## cubic molybdenum antimonide Mo3Sb [Pm-3n, no. 223]
DFT (PBEsol) results
near-Fermi-level density of states (DOS, window half-width ≈ 0.2 eV): 0.695 states/eV per atom

## hexagonal Zr4N2SbS [P-6m2, no. 187]
DFT (PBEsol) results
near-Fermi-level density of states (DOS, window half-width ≈ 0.2 eV): 0.398 states/eV per atom
polycrystalline shear modulus in the Voigt-Reuss-Hill approximation: 88.68 GPa
Young's modulus E in the Hill approximation: 227.1 GPa
elastic tensor component C11: 254.6 GPa
elastic tensor component C12: 112.7 GPa
elastic tensor component C13: 133.9 GPa

## Pt2CuZn [Fm-3m]
TM results
near-Fermi-level density of states (DOS, window half-width ≈ 0.2 eV): 0.174 states/eV per atom
mean Fermi speed: 9.761 10⁵ m/s
E − E(I4/mmm): 1.01 meV atom⁻¹

## tetragonal BaGaGeF [P4/nmm, no. 129]
optB88-vdW results
remark: doubtful
near-Fermi-level density of states (DOS, window half-width ≈ 0.2 eV): 0.123 states/eV per atom